| Crystal | Symmetry | Method | Remark | Total magnetic moment per atom [Bohr magnetons per atom] | measured |
|---|---|---|---|---|---|
| monoclinic Be2S3Zn | Cc, monoclinic | r2SCAN | - | 0.00 | - |
| VMo | Cmmm | r2SCAN | - | 0.00 | - |
| rhombohedral CoGa4 | R-3m, rhombohedral | r2SCAN | - | 0.00 | - |
| trigonal BrGaSc | P-3m1, trigonal | r2SCAN | - | 0.00 | - |
| hexagonal CaO (burnt lime) | P63/mmc, hexagonal | r²SCAN+rVV10 | - | 0.00 | - |
| rock-salt zinc monoxide | - | B3LYP | - | 0.00 | ZnO (P63mc): saturation moment per atom = 0.0045 μB (298 K, defect-induced, 480 nm sputtered oxygen-tuned film; thicker films diamagnetic, SQUID magnetometry) |
| cubic Ca3Ge3O12Tm2 | Ia-3d, cubic | r2SCAN | 4f moments left out | 0.00 | - |
| Cu2BeGeS4 | I-42m | r²SCANh | - | 0.00 | - |
| tetragonal CuIn3P2Te2 | P-4m2, tetragonal | HSE06 | - | 0.00 | - |
| cubic AsTe | Fm-3m, cubic | r2SCAN | - | 0.00 | - |
| orthorhombic Ag3LiPd2 | Cmmm, orthorhombic | r²SCAN+rVV10 | - | 0.00 | - |
| monoclinic CuO2Rb3 | P21/c, monoclinic | HSE06 | - | 0.00 | - |
| Hg2BeTe3 | Cc | r²SCAN+rVV10 | - | 0.00 | - |
| trigonal BrI2K3 | P-3m1, trigonal | r2SCAN | - | 0.00 | - |
| BaGeTeO6 | P312 | r2SCAN | - | 0.00 | - |
| α-hafnium oxyphosphate | C2/m, monoclinic | r²SCAN+rVV10 | - | 0.00 | - |
| orthorhombic GaO3Sc | Pna21, orthorhombic | r²SCAN+rVV10 | - | 0.00 | - |
| orthorhombic Cd4SeTe3 | Pmm2, orthorhombic | r2SCAN | - | 0.00 | - |
| In2Se2S | I41md | r2SCAN | - | 0.00 | - |
| tetragonal AlPd14Si | P4/mmm, tetragonal | r2SCAN | - | 0.00 | - |
| orthorhombic Cu2NaO2 | Pnma, orthorhombic | r2SCAN | - | 0.00 | - |
| monoclinic CuInMgTe3 | Cc, monoclinic | HSE06 | - | 0.00 | - |
| Ca3LaCr2Ti2O12 | P1 | r²SCAN+U | - | 0.00 | - |
| tetragonal MnSn4 | I4/mmm, tetragonal | r2SCAN | - | 0.72 | - |
| La3AlSi2 | Cmcm | r²SCAN+rVV10 | - | 0.00 | - |
| hexagonal InLuPt | P-62m, hexagonal | r2SCAN | - | 0.00 | - |
| NaAgCd2F6 | Pmc21 | r²SCAN+rVV10 | - | 0.00 | - |
| orthorhombic Ag4Sn4Y3 | Immm, orthorhombic | r2SCAN | - | 0.00 | - |
| cubic MgTc | Pm-3m, cubic | r²SCAN+rVV10 | - | 1.07 | - |
| orthorhombic Al5BO9 | Cmc21, orthorhombic | HSE06 | - | 0.00 | - |
| monoclinic Hf2N4Y3 | C2/m, monoclinic | r2SCAN | - | 0.00 | - |
| monoclinic Ba4Ce2In2O11 | Pm, monoclinic | r2SCAN | - | 0.00 | - |